{"compound": "the reaction cyclo[C(CH3)(SiH2)CHCHCHCH]* → (MeCp)* + SiH2* on Si-terminated HfSi(210) (axes b < c < a)", "method": "rev-vdW-DF2", "C-Si bond length in the transition state (breaking bond) [Å]": 2.94, "transition-state imaginary-mode wavenumber with immobile slab atoms, sign dropped [cm^-1]": 32, "net atomic Bader charges summed over the adsorbate in the transition state [e]": -0.81, "zero-point energy correction to the forward activation energy [eV]": -0.01}
{"compound": "the reaction SiH3CH3* → CH3* + SiH3* on Si-terminated C54-TiSi2(111) precovered with 3.7 N(CH3)2 per nm²", "system": "1.36 nm² cell", "method": "rev-vdW-DF2", "remark": "the layer rearranges into a higher form than its reference, and a lower one may exist", "C-Si bond length in the transition state (breaking bond) [Å]": 2.24, "transition-state imaginary-mode wavenumber with immobile slab atoms, sign dropped [cm^-1]": 284, "net atomic Bader charges summed over the adsorbate in the transition state [e]": -0.58, "zero-point energy correction to the forward activation energy [eV]": -0.07}